bare (100) surface of TiN, ordered monolayer of the thiol C8H18S (R-SH → RS* + ½ H2, R = octyl), 4.48 molecules per nm², 2 per cell
functional: BEEF-vdW on rev-vdW-DF2 geometries
remark: not checked against measurements
reaction energy per molecule (from the uncoated surface and the gas, negative if favourable): -1.35 eV
work function of the uncoated surface: 3.14 eV

pristine Pt(111), reaction MoO2Cl2 → MoO2Cl* + Cl* at a full inhibitor layer of ethanol (bound by EtOH → C2H5O* + ½ H2; 4.2 per nm²), less one molecule per cell,, 1.67 nm² cell
functional: optB88-vdW//r2SCAN+rVV10
remark: not checked against measurements
reaction energy (from the separated reactants to the adsorbed products): -0.94 eV

Ir(111), with a quarter layer of O in fcc hollows (2×2), surface Ir atom (bonded to 9 Ir, and to C and Co of the adsorbate; 1.1 Å below the adsorbate-free surface's top heavy atom; one of 2 alike) beside reacted dicobalt hexacarbonyl tert-butylacetylene (split into C10H10Co2O4 (on Ir), CO (on Ir and O) and CO2 (with O from the slab, with no bond to the surface)), coverage 0.98 per nm²
functional: r2SCAN ΔSCF on r2SCAN+rVV10 geometries
remark: its lab check passed, but had no case like this; other products may be lower
core-level Ir 4f7/2 binding energy (from the Fermi level, calibrated to one measured line): 60.66 eV
core-level Ir 4f7/2 binding-energy shift (relative to the substrate's own line): -0.15 eV
initial-state part of the Ir 4f7/2 shift (relative to the substrate's own line): -0.25 eV
final-state (screening) part of the Ir 4f7/2 shift (relative to the substrate's own line): 0.10 eV

interstitial O in amorphous Ga2O3, at a site where it rests at charge 0 as a peroxide ion, with O bonded to Ga at 1.92 Å, Ga at 2.08 Å, and O bonded to Ga at 1.89 Å, Ga at 2.10 Å, Fermi level at the conduction band minimum, against ½O2
functional: HISS
remark: a learned potential made the glass; not checked against measurements, and a related check on crystals missed; one site in one model
formation energy (charge 0): 1.31 eV

isolated slab of 4 cation layers cleaved from bulk rutile TiO2 (P42/mnm) along the (110) plane, 2×1 cell, with 1 NH3 taken up on each face per 38 Å² cell
functional: r2SCAN on r2SCAN+rVV10 geometries
remark: not checked against measurements
surface energy (mean of both faces, relative to the crystal and free NH3 at 0 K): 0.16 J/m²
energy change from the bare film (per NH3 taken up, negative if favorable): -1.042 eV

BF3 on chlorinated m-HfO2(-111) with 2.3 on-top and 6.9 bridge-bonded Cl per nm², coverage 0.76 per nm², intact
functional: RPBE-D3//r2SCAN+rVV10
remark: not checked against measurements
adsorption energy (negative if bound): -0.19 eV

(10-11) VSi2 surface (P6222), outer planes as cut: V/VSi/Si/Si2 at depths of 0.0/0.6/1.1/1.7 Å
functional: rev-vdW-DF2
remark: not checked against measurements
surface energy (at mid-range chemical potentials): 3.02 J/m²
surface energy (Si-poor limit): 2.95 J/m²
surface energy (Si-rich limit): 3.09 J/m²

α-W, Pd_W
functional: RPBE
remark: the same calculation in PBEsol missed its lab check
isotropic principal value of the elastic dipole (positive if it expands the crystal): -0.5 eV

monoclinic ZrO2 (P21/c), Te_O, on the O site with 3 Zr neighbours at a mean 2.09 Å, net spin 1 μB at charge +1 and 0 μB at charge 0
functional: HSE06 + one-dimensional multiphonon theory
remark: it has rearranged away from the named sites; one charge is never the lowest (negative U); the host also self-traps holes; from an extrapolated curve; depends on where the coupling is taken; such values missed their lab check badly, and real capture can be far faster
direct multiphonon capture cross-section at 300 K (hole capture at charge 0): 2.2e-23 cm²
direct multiphonon capture cross-section at 150 K (hole capture at charge 0): 3e-24 cm²
direct multiphonon capture cross-section at 450 K (hole capture at charge 0): 2.1e-22 cm²
direct multiphonon capture coefficient at 300 K (hole capture at charge 0): 1.4e-16 cm³/s
activation energy of the capture cross-section near 300 K (hole capture at charge 0): 0.12 eV

an intermediate of the gas-phase ligand exchange Cu(P(CH3)3)(acac) + AlH3 → CuH(P(CH3)3) + AlH2(acac), singlet, with both the old and the new bonds; acac: acetylacetonate
functional: r2SCAN-D4//ωB97X-D3(BJ)
remark: not checked against measurements
enthalpy at 298 K relative to the separated reactants: -166.2 kJ/mol

amorphous SiO2 with 4.1 OH per nm², reaction O-H* + MoO2Cl2 → O-MoO2Cl* + HCl at a full inhibitor layer of dichlorodimethylsilane (bound by SiMe2Cl2 + H* → SiC2H6Cl* + HCl; 2.8 per nm²), 1.45 nm² cell
functional: r2SCAN+rVV10
remark: one patch of a glass that a learned potential made; the slab has a lower form
Bader charge of the reacting O atom at the transition state: -1.43 e
Bader charge of the reacting H atom at the transition state: 0.49 e
Bader charge of the reacting Mo atom at the transition state: 2.56 e
Bader charge of the reacting Cl atom at the transition state: -0.50 e

amorphous InGaZnO4, Ga atom (bonded to 4 O; 3.83 Å from the defect) at interstitial H (charge -1; as H on metal; nearest metals Ga at 1.8 Å, In at 2.0 Å, Ga at 2.9 Å, In at 2.9 Å and In at 3.0 Å)
functional: LAK on r2SCAN geometries
remark: such values missed their lab check; a learned potential made the glass; usually not the lowest form at this charge
quadrupole coupling C_Q of ⁷¹Ga: 13.8 MHz